Calculated properties

Task: estimate the PBEsol result for the (11$\bar{2}$0) face of lead metastannate (PbSnO$_3$) (R$\bar{3}$) (5.5 Å thick layer).
Answer: electron affinity 3.71 eV

Task: estimate the sX-LDA result for the (101) surface of TlAlPo2 (I4/mcm) (10.7 Å film).
Answer: electron affinity 3.83 eV